First-principles data

Calculations on Mo₆MnFeAl₄C₄ in Cm, #8 ([010] axis strained uniaxially by +2.4%) with MACE-MPA-0 (machine-learned potential) yield a volume of 13 Å³/atom.

Calculations on PbHg3SSe3 in P3m1 (-1.5% biaxial strain in the (0001) plane) with PBE0 (remark: doubtful) yield a calculated band gap of 1.3 eV.

With LDA, we obtain for MgZnGeSiAs4 in I-4 a calculated smallest direct gap of 0.747 eV.

With LDA, we obtain for Tl2MgBr2Cl2 in I4/mmm a hole mass (harmonic mean over directions) of 0.678 m_e.